Simulation summary

When a single Zn adatom on monolayer WS2 (unreacted with the surface) is calculated with rev-vdW-DF2 (remark: the same calculation in r2SCAN+rVV10 missed its lab check), the binding energy against the free atom (positive if bound) is 0.15 eV.
We ran HSE06//r2SCAN+rVV10 on a single Sn adatom on Si(111), with one Cl on each top Si atom (remark: the same calculation in r2SCAN+rVV10 missed its lab check on barriers; the adatom is metastable, as it's lower once it enters or rearranges the surface; the program warned about an electronic state; may depend on the cell and k-mesh) and found that its hopping diffusion barrier in the easiest direction is 0.510 eV.
We ran r2SCAN+rVV10 on Janus monolayer PbGeSe₂ of SnS type with Ge–Se in the top sublayer and Pb–Se in the bottom sublayer (paraelectric reference structure, lattice constants of the ferroelectric phase) (remark: not checked against measurements) and found that its energy relative to the polar form is 220.46 meV per 4-atom cell.
When a surface N atom (bonded to H and 3 Ti, and to Hf of the adsorbate; donating an H bond to Cl; 0.1 Å above the adsorbate-free surface's top heavy atom; one of 2 alike) beside intact adsorbed HfCl4 on TiN(111) with a complete NH monolayer at the would-be N positions (at a coverage of 1.08/nm²) is calculated with RPBE ΔSCF on r2SCAN+rVV10 geometries (remark: its lab check passed, but had no case like this; an idealized termination), the core-level N 1s binding energy (from the Fermi level, calibrated to one measured line) is 396.88 eV and the core-level N 1s binding-energy shift (relative to the substrate's own line) is -0.34 eV.
When the abstraction Nb(CH₃)₃Cl₂(g) + O(g) → Nb(CH₂)(CH₃)₂Cl₂(g) + OH(g) is calculated with PBE0-D3(BJ)//ωB97X-D3(BJ) (remark: the same calculation in ωB97M-V missed its lab check on transition metals' reaction enthalpies; a species has a lower, rearranged form), the reaction enthalpy at 298 K is -31.8 kJ/mol.
We ran LAK on r2SCAN geometries on an O atom (neighbours Zn at 1.90 Å (which has 4 O), Zn at 2.02 Å (4 O), Zn at 2.04 Å (4 O), In at 2.07 Å (5 O); 2.38 Å from the defect) at an O vacancy (charge +2; the missing O was bonded to 2 In and 2 Zn; nearest metals Zn at 2.3 Å, Zn at 2.4 Å, In at 2.5 Å, In at 2.6 Å and Zn at 2.9 Å) in amorphous InZnO_x (In/Zn = 1/3) (remark: such values missed their lab check; a learned potential made the glass) and found that its quadrupole coupling C_Q of ¹⁷O is -1.91 MHz and its field-gradient asymmetry η is 0.51.
When the band of the Hf-O stretch of OH bonded to two Hf (one mode per cell) at the reacting site after the step O-H* + HfCl4 → O-HfCl3* + HCl on OH-terminated amorphous HfO₂ (6.7 OH nm⁻²) (computational cell 1.2 nm² in area) is calculated with PBEsol (remark: not checked against measurements; one small patch, and a learned potential made the glass; the product may have lower forms; less sure, as it couples to atoms that were held), the infrared intensity (per cell, field normal to the surface) is 4.7 km/mol.
When initially bare GaAs(110), after adsorbing 8.9 F per nm² (1.35 nm² cell) is calculated with rev-vdW-DF2//r2SCAN+rVV10 (remark: a rebuilt layer, which a real surface needn't reach; r2SCAN+rVV10 missed its lab check on level shifts), the shift of the vacuum level from the unmodified surface (against the potential deep in the slab) is 1.29 eV.
We ran HSE06 on a pair made of O-site N and In-site Al in bixbyite In₂O₃ (charge +2, spin 1/2, on the In site with 6 O at a mean 2.19 Å, about C1 symmetry, nucleus: O with 1 Al at 1.96 Å and 3 In at 2.17 to 2.22 Å, 2.82 Å from the atom with the most spin) and found that its principal ¹⁷O hyperfine value (smallest in size) is -5.86 MHz, its principal ¹⁷O hyperfine value (middle in size) is -5.90 MHz, its principal ¹⁷O hyperfine value (largest in size) is -17.0 MHz and its core-polarization part of the isotropic ¹⁷O hyperfine coupling is 2.83 MHz.
When a pair made of B-site Si and a B-on-N antisite defect in h-BN (space group P6₃/mmc) (at the measured lattice, charge 0, spin 1/2, about Cs symmetry, nucleus: N with 3 B at 1.44 to 1.45 Å, 2.92 Å from the atom with the most spin, mean of 2 alike) is calculated with PBEsol on HSE06 geometries, the isotropic ¹⁴N hyperfine coupling a is 5.74 MHz, the axial ¹⁴N hyperfine coupling b (A∥ = a + 2b) is 1.76 MHz, the quadrupole coupling eQVzz/h of ¹⁴N is 0.18 MHz and the net spin on the atom (in its Voronoi cell) is 0.035 electrons.
We ran r2SCAN-D4/SMD//B3LYP-D4 on the aqueous cleavage of the Si-O bond of Si(C(CH3)3)(CH3)2-OSiH3 (a cluster model of a silylated oxide or low-k film) by OH⁻ (with 3 extra explicit water molecules and 1 M etchant, via an associative route) (remark: this method missed its lab check) and found that its Gibbs energy of the reactant complex relative to the separated reactants (25 °C) is 30.8 kJ/mol, its Gibbs energy of the first transition state relative to the separated reactants (Si-O forms, 25 °C) is 85.8 kJ/mol, its Gibbs energy of the intermediate relative to the separated reactants (adduct, 25 °C) is 80.4 kJ/mol, its Gibbs energy of the second transition state relative to the separated reactants (Si-O breaks, 25 °C) is 90.5 kJ/mol and its Gibbs energy of the product complex relative to the separated reactants (25 °C) is -0.8 kJ/mol.
We ran r2SCAN on an O atom (bonded to 2 In and 1 Zn; 3.05 Å from the defect) at interstitial H (charge +1; as a hydroxyl; nearest metals Zn at 2.4 Å, In at 2.5 Å, Zn at 2.7 Å, In at 2.7 Å and Ga at 3.0 Å) in amorphous In-Ga-Zn-O (In:Ga:Zn = 2:1:3) (remark: such values missed their lab check; a learned potential made the glass; includes a lasting rearrangement of the glass) and found that its quadrupole coupling C_Q of ¹⁷O is 5.41 MHz and its field-gradient asymmetry η is 0.21.
When the reaction SiHCl3* → SiHCl2* + Cl* on Co/Si-terminated CoSi(100) precovered with 3.4 CO per nm² (1.17 nm² cell) is calculated with rev-vdW-DF2 (remark: this method missed its lab check on clean surfaces' barriers; an adsorbed state may be short-lived; only an estimate, as no saddle converged), the activation barrier from the adsorbed reactant is 0.31 eV.
When the etch step SOCl2(g) → Cl (on 1 Ni) + SOCl (on 2 Ni and 1 O), with the surface's Ni-O parted (SOCl2 breaking its S-Cl bond) on clean NiO(100) surface (periodic surface cell, 1.38 nm² in area) is calculated with HSE06-D3(BJ)//r2SCAN+rVV10 (remark: not checked against measurements; no Hubbard U), the reaction energy (from the separated reactants to the product) is -1.47 eV.
When Hf on La's site next to Hf on La's site in hexagonal La2O3 (space group P-3m1) (charge -1, spin 1/2, about C1 symmetry, nucleus: O with 4 La at 2.31 to 2.57 Å, part of the defect, 5.09 Å from the atom with the most spin) is calculated with PBEsol on HSE06 geometries (remark: this charge is never the stable one; the cell is far too small for this state), the isotropic ¹⁷O hyperfine coupling a is -2.43 MHz, the axial ¹⁷O hyperfine coupling b (A∥ = a + 2b) is -0.11 MHz, the quadrupole coupling eQVzz/h of ¹⁷O is -1.08 MHz and the net spin on the atom (in its Voronoi cell) is 0.003 electrons.
We ran HSE06 on an O vacancy near the amorphous SiO₂/β-Ga₂O₃(010) interface (4.3 Å from interface 1 in a-SiO₂, coordinated by 2 Si) (remark: one site in one model) and found that its net spin moment (charge state +2) is 0.00 μB and its shortest distance across the vacancy, Si-Si (charge state +2) is 4.77 Å.
When an N atom (bonded to 2 Al at 1.92 to 1.99 Å and 2 Ga at 1.94 to 1.96 Å; 3.2 Å from the defect's centre; 0.8 Å into the Al0.25Ga0.75N from the interface at the N face (000-1) of Al0.25Ga0.75N) at an N dangling bond (backed by three Ga) with O in place of the N (charge 0; 1.2 Å into the Al0.25Ga0.75N from the interface at the N face (000-1) of Al0.25Ga0.75N) in a stack of Al2O3 on Al0.25Ga0.75N(0001) is calculated with PBEsol ΔSCF on HSE06 geometries (remark: atoms' shifts narrowly missed their lab check; one small model of the interface; the glass has partly ordered), the core-level N 1s binding-energy shift (relative to the same atom without the defect) is 0.09 eV, the initial-state part of the N 1s shift (relative to the same atom without the defect) is 0.09 eV and the final-state (screening) part of the N 1s shift (relative to the same atom without the defect) is 0.00 eV.
When P substituting for In near the pseudomorphic In₀.₅Ga₀.₅As/InP(001) interface (3.8 Å into the InP from interface 1, site bonded to 4 P) is calculated with HSE06 (remark: one site in one model), the net spin moment (charge state -1) is 1 μB, the length of the P atom's shortest bond, to P (charge state -1) is 2.281 Å, the intrinsic atomic orbital (IAO) charge of the P atom (charge state -1) is 0.01 e and the largest Hirshfeld spin of one atom, on P (charge state -1) is 0.30 μB.
When one iodine atom captured by a single vacancy in Ni (space group Fm-3m) (FM state, I 12-fold coordinated to Ni) is calculated with r2SCAN on rescaled RPBE geometries (remark: not checked against measurements; the lowest interstitial has a host atom off its site, which may take a high barrier to reach; in the undisturbed crystal it would dissolve less, bind to vacancies more strongly and perhaps move faster; the small cell strains the interstitial, raising its energy; this functional tends to overestimate metals' moments), the binding energy of interstitial I to the vacancy (positive if they attract, without zero-point energy) is 6.27 eV and the binding energy of interstitial I to the vacancy (positive if they attract, with zero-point energy from RPBE) is 6.27 eV.
When an O atom (bonded to 2 Ga and 1 Zn; 3.30 Å from the defect) at an O vacancy holding one H (charge -1; as H on metal; the missing O was bonded to 1 In, 1 Ga and 1 Zn; nearest metals Ga at 1.8 Å, Zn at 2.5 Å, In at 2.6 Å, Zn at 3.0 Å and In at 3.5 Å) in amorphous In-Ga-Zn-O (In:Ga:Zn = 4:2:3) is calculated with LAK on r2SCAN geometries (remark: such values missed their lab check; a learned potential made the glass; it may ionize in a larger cell; metals trap two of the electrons, and in HSE06 such forms are almost never as stable as charge +1), the quadrupole coupling C_Q of ¹⁷O is 4.15 MHz.
When a C atom (bonded to H and 2 C, and to N of the surface) of intact adsorbed Ru(EtCp)2 on bare β-Si3N4(0001) (coverage 0.67 per nm²) is calculated with r2SCAN ΔSCF on r2SCAN+rVV10 geometries (remark: its lab check passed, but had no case like this; the surface is metastable, as it has a lower form; partly dissociated, with a bond stretched by over 18%), the core-level C 1s binding energy (from the vacuum level of the adsorbate-free surface, calibrated to one measured line) is 291.26 eV.
When gaseous InMe3(NHMe2) (name: (dimethylamine)trimethylindium) is calculated with G0W0@ωB97X-D3(BJ)//ωB97X-D3(BJ) (remark: not checked against measurements), the binding energy of occupied level 8 (counted from the highest, with levels of like energy grouped) is 16.6 eV, the binding energy of occupied level 9 (counted from the highest, with levels of like energy grouped) is 17.7 eV, the binding energy of occupied level 10 (counted from the highest, with levels of like energy grouped) is 20.8 eV, the binding energy of occupied level 11 (counted from the highest, with levels of like energy grouped) is 21.8 eV, the binding energy of occupied level 12 (counted from the highest, with levels of like energy grouped) is 22.6 eV and the binding energy of occupied level 13 (counted from the highest, with levels of like energy grouped) is 22.8 eV.
When an O atom (bonded to 3 Ga; 3.00 Å from the defect) at an O vacancy with one H 2.4 Å away (charge -1; as H on metal; the missing O was bonded to 2 Ga and 1 Zn; the metals nearest to the vacant site are Ga at 1.5 Å, Zn at 1.7 Å, Ga at 2.1 Å, Ga at 2.6 Å and Ga at 2.9 Å) in amorphous GaZnO_x (Ga/Zn = 5/1) is calculated with HSE06 on r2SCAN geometries (remark: such values missed their lab check; a learned potential made the glass; metals trap two of the electrons; the sign means little, as η is near 1), the quadrupole coupling C_Q of ¹⁷O is -4.89 MHz.
When an H atom (neighbours Ga at 1.62 Å (which has 3 O), In at 2.07 Å (5 O); nearest O at 2.76 and 2.78 Å) at an O vacancy holding one H (charge +1; as H on metal; the missing O was bonded to 1 In and 2 Ga; nearest metals Ga at 1.6 Å, In at 2.3 Å, Ga at 2.7 Å, Ga at 2.9 Å and Ga at 3.2 Å) in amorphous InGaO_x (In/Ga = 1/5) is calculated with LAK on r2SCAN geometries (remark: such values missed their lab check, which had only other elements; a learned potential made the glass; includes a lasting rearrangement of the glass), the quadrupole coupling C_Q of ²H is 0.068 MHz and the field-gradient asymmetry η is 0.35.